DFT results

Within r²SCAN, Cd4S2SeTe in Pm (at 2 GPa) is found to have an atomic volume of 27.7 Å³/atom.